First-principles data

formula, space group, system, theory, remark, result
orthorhombic Ti4Mn3Pt, #47, (111) slab, DFT (r2SCAN), -, surface energy σ 2.04 J/m2
Ta3NiB3, Cmcm, -, DFT (r2SCAN), -, E_form -0.77 eV/atom
tetragonal NaZn2GaSe4, #82, -, hybrid DFT (HSE06), -, calculated minimum direct band gap 2.15 eV; calculated E_g^SOC 2.02 eV
tetragonal Ba3Sn2, #127, -, hybrid DFT (HSE06), -, calculated electronic band gap 0.00 eV
rhombohedral MnPd3O8, #166, -, hybrid DFT (HSE06), -, calculated minimum direct band gap 3.11 eV
PrNiHg, P-62m, -, DFT (r2SCAN), 4f moments left out, magnetic moment 0.00 μB per atom
CdZnTe2, I-42d, -, the RPA on a second structure type (on r²SCAN's orbitals), -, RPA total energy of the α-NaFeO2-type polymorph relative to this structure 248 meV atom⁻¹; absolute RPA energy difference from the α-NaFeO2-type structure 248 meV atom⁻¹
A15 Cr3Si, -, "(110) slab, no spin", DFT (PBEsol), -, surface energy σ 3.54 J/m2
InAsO4, I41/a, -, hybrid DFT (HSE06), -, calculated minimum direct band gap 3.45 eV
Ca2ScTaO6, P21/c, -, derived from the RPA on formation and cohesion (on r²SCAN's orbitals), -, RPA formation energy per O atom -5.81 eV
YSb3S6, P21/m, -, hybrid DFT (HSE06), -, calculated electronic band gap 1.52 eV
monoclinic Mn5C2, #15, -, DFT (r2SCAN), -, G-modulus 80 GPa; Young modulus 201 GPa
monoclinic NaSi2O4(OH), #12, -, DFT (r2SCAN), -, bulk elastic modulus 31 GPa
tetragonal Ag2MgSnS4, #111, -, AFQMC on cohesion (against r²SCAN), -, AFQMC correction to E_coh 0.05 eV/atom
K2Cu9CdV6O26, Pm, -, r²SCAN+U, the magnetic order is undecided, maximum local moment m_max 0.73 μB; J_s 0.02 T; min(E_non-FM) − E_FM -8 meV per magnetic atom
orthorhombic TiCuSi, #62, (112) slab, DFT (r2SCAN), -, surface energy σ 1.99 J/m2
tetragonal Hf2Ge, #140, -, DFT (r2SCAN), -, magnetic moment 0.00 μB per atom
hexagonal YZrCo6B4, #191, -, DFT (r2SCAN), the magnetic order is undecided, magnetic moment 0.05 μB per atom
orthorhombic CeFeCo, #74, -, DFT (r2SCAN), -, E_form -0.02 eV/atom
Ag5Cr2F12, P-1, -, r²SCAN+U, -, bulk elastic modulus 48 GPa
monoclinic La2CuAu2, #12, (20-1) slab, DFT (r2SCAN), -, surface energy σ 0.84 J/m2
tetragonal Zn8Te7S, #111, -, r²SCAN+rVV10, -, bulk elastic modulus 55 GPa
cubic Ta2NbRe, #225, (111) slab, DFT (r2SCAN), -, surface energy σ 3.13 J/m2
orthorhombic Cd2SnSe4, #74, -, r²SCAN+rVV10, -, V/N 26.4 Å³ per atom
orthorhombic TiCuGe, #62, -, DFT (r2SCAN), -, G-modulus 65 GPa; Young modulus 169 GPa
tetragonal PtCrO4, #109, -, r²SCAN+U, -, magnetic moment 0.33 μB per atom
Mg3ZnS4, Pmn21, -, hybrid DFT (HSE06), -, calculated electronic band gap 4.29 eV
tetragonal In2GeSe, #122, -, DFT (r2SCAN), -, V/N 29.6 Å³ per atom
orthorhombic Sr4Fe6O13, #45, -, r²SCAN+U, -, mass density 5.09 g cm⁻³; E_compound − E_competing phases 26 meV atom⁻¹
hexagonal LaIn2Bi2, #194, -, r²SCAN+rVV10, -, mass density 7.18 g cm⁻³; E_compound − E_competing phases 148 meV atom⁻¹; cohesive energy 3.30 eV/atom; DOS at the Fermi level 0.77 per eV per atom
tetragonal MnFeGa2, #123, -, DFT (r2SCAN), -, bulk elastic modulus 122 GPa
monoclinic BeAlH5, #4, (10-1) slab, DFT (r2SCAN), -, surface energy σ 0.36 J/m2